First-principles data

According to PBEsol+DMFT at 600 K, Al2O4V in Imma (double counting: following, bands: pbesol, kelvin: 600) has a share of one kind of magnetic ion in the states at the poorer edge of the gap by DMFT of 0.00 %.

At the r2SCAN meta-GGA level, B2CoFe4Si (112) in I4/mcm shows a work function of 4.25 eV.

According to r2SCAN meta-GGA, Ni3P2SiW3 in P-62m has a shear modulus of 105 GPa and a Young's modulus of 279 GPa.

According to r2SCAN meta-GGA, InN5Y4 in R3m has a calculated band gap of 1.64 eV.